Task: estimate the PBEsol result for RbMg3ZnPAs2 [Pmm2, no. 25] (remark: doubtful: two programs disagree under PBEsol).
Answer: Poisson's ratio ν_H in the Hill approximation 0.320, speed of sound (shear waves, polycrystal) 1.895 km s⁻¹ and Debye temperature (elastic) 219.6 K

Q: What does PBEsol give for NaLiCoSnO4 [P2/m, no. 10]?
A: The Poisson's ratio ν_H in the Hill approximation is 0.289, the longitudinal wave speed c_L in a polycrystal is 5.660 km s⁻¹, the speed of sound (shear waves, polycrystal) is 3.081 km s⁻¹ and the Debye temperature (elastic) is 463.6 K.

Task: estimate the PBEsol result for VCo2 [Immm, no. 71].
Answer: Poisson's ratio ν_H in the Hill approximation 0.326, longitudinal wave speed c_L in a polycrystal 6.538 km s⁻¹, speed of sound (shear waves, polycrystal) 3.323 km s⁻¹ and Debye temperature (elastic) 500.3 K

Q: What does r²SCAN give for elpasolite Cs2KAlF6?
A: The Poisson's ratio ν_H in the Hill approximation is 0.285, the longitudinal wave speed c_L in a polycrystal is 4.120 km s⁻¹, the speed of sound (shear waves, polycrystal) is 2.260 km s⁻¹ and the Debye temperature (elastic) is 289.5 K.

Task: estimate the PBEsol result for CoPt2Ni [P2/m, no. 10].
Answer: Poisson's ratio ν_H in the Hill approximation 0.301, longitudinal wave speed c_L in a polycrystal 5.030 km s⁻¹, speed of sound (shear waves, polycrystal) 2.682 km s⁻¹ and Debye temperature (elastic) 378.8 K

Q: What does PBEsol give for CdHe2TiF6 [Fm-3m]?
A: The Poisson's ratio ν_H in the Hill approximation is 0.354, the longitudinal wave speed c_L in a polycrystal is 5.673 km s⁻¹, the speed of sound (shear waves, polycrystal) is 2.700 km s⁻¹ and the Debye temperature (elastic) is 377.9 K.

Q: What does PBEsol give for ZrAuGa [F-43m]?
A: The Poisson's ratio ν_H in the Hill approximation is 0.323, the longitudinal wave speed c_L in a polycrystal is 4.510 km s⁻¹, the speed of sound (shear waves, polycrystal) is 2.305 km s⁻¹ and the Debye temperature (elastic) is 282.7 K.

Task: estimate the PBEsol result for Ir2CoNi [C2/m].
Answer: Poisson's ratio ν_H in the Hill approximation 0.262, longitudinal wave speed c_L in a polycrystal 5.581 km s⁻¹, speed of sound (shear waves, polycrystal) 3.171 km s⁻¹ and Debye temperature (elastic) 452.6 K

Q: What does vdW-DF-cx give for InHgF3 [Pm-3m, no. 221]?
A: The Poisson's ratio ν_H in the Hill approximation is 0.407.

Task: estimate the WC result for ZrV3C4 [Pm-3m].
Answer: Poisson's ratio ν_H in the Hill approximation 0.220, longitudinal wave speed c_L in a polycrystal 9.366 km s⁻¹, speed of sound (shear waves, polycrystal) 5.610 km s⁻¹ and Debye temperature (elastic) 861.7 K

Q: What does PBEsol give for SiGeO4 [C2221, no. 20] (remark: doubtful)?
A: The Poisson's ratio ν_H in the Hill approximation is -0.075.

Task: estimate the r²SCAN result for MgNbAl4 [F-43m, no. 216].
Answer: Poisson's ratio ν_H in the Hill approximation 0.218, longitudinal wave speed c_L in a polycrystal 7.526 km s⁻¹, speed of sound (shear waves, polycrystal) 4.520 km s⁻¹ and Debye temperature (elastic) 583.5 K

Q: What does PBEsol give for HfRuCoGa [F-43m]?
A: The Poisson's ratio ν_H in the Hill approximation is 0.295, the longitudinal wave speed c_L in a polycrystal is 5.323 km s⁻¹, the speed of sound (shear waves, polycrystal) is 2.872 km s⁻¹ and the Debye temperature (elastic) is 395.9 K.

Q: What does HSE06 give for La2PdCu [Fm-3m, no. 225]?
A: The Poisson's ratio ν_H in the Hill approximation is 0.361, the longitudinal wave speed c_L in a polycrystal is 3.400 km s⁻¹, the speed of sound (shear waves, polycrystal) is 1.583 km s⁻¹ and the Debye temperature (elastic) is 181.6 K.

Q: What does PBEsol give for NaCl-type yttrium arsenide?
A: The Poisson's ratio ν_H in the Hill approximation is 0.227, the longitudinal wave speed c_L in a polycrystal is 5.238 km s⁻¹, the speed of sound (shear waves, polycrystal) is 3.112 km s⁻¹ and the Debye temperature (elastic) is 356.9 K.

Task: estimate the r²SCAN result for TaWAl2 [Pm, no. 6].
Answer: Poisson's ratio ν_H in the Hill approximation 0.299, longitudinal wave speed c_L in a polycrystal 5.212 km s⁻¹, speed of sound (shear waves, polycrystal) 2.791 km s⁻¹ and Debye temperature (elastic) 369.5 K